We ran WC on the (100) surface of Mg2Cd3Se2Te3 [I-4m2] (4.5 Å film) (remark: doubtful: it includes the strain energy of another functional's geometry) and found that its surface energy per unit area is 0.3 J/m^2.

We ran HSE06 hybrid DFT on a monoclinic Pb2PdCl6(001) slab [P2_1/c] (film thickness 4.0 Å) and found that its surface energy per unit area is 0.1 J/m^2.

We ran BLYP on the (001) surface of HfZrBi [Pnma] (14.2 Å film) (remark: doubtful: it includes the strain energy of another functional's geometry) and found that its surface energy per unit area is 0.9 J/m^2.

We ran DFT (PBEsol) on the (001) surface of rock-salt NaCl [Fm-3m] (14.0 Å film) and found that its surface energy per unit area is 0.2 J/m^2. Experimentally, it has a surface energy of 0.3 J/m² ((001) face, extrapolated to 0 K, cleavage or contact angle).

When a tetragonal YFe2Ge2(100) slab [I4/mmm] (film thickness 5.9 Å) is calculated with optB88-vdW (remark: doubtful: it includes the strain energy of another functional's geometry), the surface energy per unit area is 1.9 J/m^2.

When the (001) surface of Mg6Sn5Bi [Immm] (21.7 Å film) is calculated with r2SCAN+D3(BJ), the surface energy per unit area is 0.7 J/m^2.

When the (001) surface of RbAgS3 [C2/c] (10.5 Å film) is calculated with r2SCAN+SOC (remark: doubtful: it includes the strain energy of another functional's geometry), the surface energy per unit area is 0.1 J/m^2.

When the (0001) surface of CoPt2Al4 [R-3m] (6.8 Å film) is calculated with r2SCAN meta-GGA, the surface energy per unit area is 1.6 J/m^2.

When a trigonal TlCdCrCl6(11-20) slab [P312] (film thickness 9.7 Å) is calculated with HSE06 hybrid DFT, the surface energy per unit area is 0.2 J/m^2.

When an orthorhombic Ag2GeS2Te(100) slab [Imm2] (film thickness 4.1 Å) is calculated with r2SCAN+SOC (remark: doubtful: it includes the strain energy of another functional's geometry), the surface energy per unit area is 0.3 J/m^2.

When a hexagonal MgLaCu2(10-10) slab [P6_3/mmc] (film thickness 11.9 Å) is calculated with HSE06 hybrid DFT (remark: doubtful: it includes the strain energy of another functional's geometry), the surface energy per unit area is 1.2 J/m^2.

We ran PET-MAD-S 1.6 (machine-learned potential) on a cubic IrBiTe(001) slab [P2_13] (film thickness 16.3 Å) and found that its surface energy per unit area is 1.0 J/m^2.

When a cubic WIr3(111) slab [Pm-3m] (film thickness 6.7 Å) is calculated with MACE-MPA-0 (machine-learned potential), the surface energy per unit area is 2.4 J/m^2.

We ran r2SCAN+rVV10 on a tetragonal La4PdAg3(110) slab [P4/mmm] (film thickness 13.2 Å) and found that its surface energy per unit area is 1.0 J/m^2.

We ran HSE06 hybrid DFT on the (001) surface of WSTe [F-43m] (10.2 Å film) (remark: doubtful: it includes the strain energy of another functional's geometry) and found that its surface energy per unit area is 0.4 J/m^2.

We ran r2SCAN+D4 on a rhombohedral Ag2Cu2In(10-11) slab [R-3m] (film thickness 10.0 Å) (remark: doubtful: it includes the strain energy of another functional's geometry) and found that its surface energy per unit area is 0.7 J/m^2.